Crystal; Symmetry; lab value; Method; Result
LuTlTe2; R-3m, No. 166; -; r2SCAN+rVV10; energy of formation -1.2 eV/atom
vacancy-ordered double perovskite cesium hexachlorotitanate; -; density 3.28 g/cm³ (298 K); r2SCAN+rVV10; "density 3.34 g/cm³; energy above competing phases -73 meV/atom; cohesive energy 3.83 eV/atom"
Ca2AsBr; R-3m, No. 166; -; r2SCAN+rVV10; volume 28 Å³/atom
In2AgTe3I; Cm, No. 8; -; r2SCAN+rVV10; net moment 0.0 μB/atom